Simulation summary

formula  case  method  result
one Kr atom on free-standing pristine hexagonal bilayer SiO2  at the transition state for passing through  r2SCAN+rVV10  calculated Γ-point band gap (84-atom sheet supercell) 6.15 eV
one H2 molecule on free-standing monolayer h-BN with a ten-atom hole (two fused rings) whose 8 rim atoms each carry one H  the relaxed defect's two sides differ, and one is called the upper, in its physisorption well on the upper side  HSE06-D3(BJ) on r2SCAN+rVV10 geometries  calculated Γ-point band gap (94-atom sheet supercell) 5.60 eV
one NO molecule on free-standing pristine hexagonal bilayer SiO2  in its well within the opening  r2SCAN+rVV10  calculated Γ-point band gap (84-atom sheet supercell) 0.93 eV
one Ne atom on free-standing monolayer h-BN with a six-atom hole (one ring) whose 6 rim atoms each carry one H  physisorbed  HSE06-D3(BJ) on r2SCAN+rVV10 geometries  calculated Γ-point band gap (72-atom sheet supercell) 5.65 eV
one Ar atom + pristine 1L-WS2 (1H phase, no substrate)  saddle-point configuration for penetration  HSE06-D3(BJ) on r2SCAN+rVV10 geometries  calculated Γ-point band gap (81-atom sheet supercell) 1.05 eV
one B atom on free-standing monolayer h-BN with a single B vacancy  where it lands  HSE06-D3(BJ) on r2SCAN+rVV10 geometries  calculated Γ-point band gap (71-atom sheet supercell) 5.65 eV
free-standing monolayer 1T-HfS2 with one S vacancy in the upper face  in a periodic sheet of 47 atoms  HSE06-D3(BJ) on r2SCAN+rVV10 geometries  calculated gap between the filled and empty levels at Γ 0.36 eV
one Xe atom on free-standing monolayer h-BN with a six-atom hole (one ring) whose 6 rim atoms each carry one H  physisorbed  r2SCAN+rVV10  calculated Γ-point band gap (72-atom sheet supercell) 4.98 eV